We ran r2SCAN+rVV10 on the silver telluride AgTe₂ [No. 205] and found that its G is 17 GPa and its elastic modulus is 46 GPa.
We ran r2SCAN+U on inverse trirutile Cr₂WO₆ and found that its G is 115 GPa and its elastic modulus is 296 GPa.
When cadmium selenate [No. 216] is calculated with r2SCAN, the G is 2 GPa and the elastic modulus is 5 GPa.
We ran r2SCAN on Ni3Si [Pm-3m] and found that its G is 117 GPa and its elastic modulus is 302 GPa. Measurements on it find a Young's modulus of 139.3 GPa.
When Sr₂Ca(PO₄)₂ [No. 166] is calculated with r2SCAN, the G is 51 GPa and the elastic modulus is 131 GPa.
When the lanthanum cobalt germanide LaCo₂Ge₂ [No. 139] is calculated with r2SCAN, the G is 65 GPa and the elastic modulus is 161 GPa.
We ran r2SCAN on In4AsP3 [Amm2] and found that its G is 33 GPa and its elastic modulus is 84 GPa.
We ran r2SCAN on magnesium chromate [No. 12] and found that its G is 43 GPa and its elastic modulus is 112 GPa.